Computed values

ErSeI [No. 59] / HSE06+D3(BJ) (remark: not the ground state) / largest atomic spin magnetic moment: 2.999 μB
Zn3Pt4Ag [No. 139] / PBEsol / average DOS within approximately ±0.2 eV of the Fermi level: 0.270 states/eV per atom